Calculated properties

formula, space group, system, functional, energy to give off solid Cu [eV per Cu atom], first-step mass loss due to Cu release [%]
CsCu3TiS4, C2221, species: Cu, r²SCAN+rVV10, 0.37, 9.5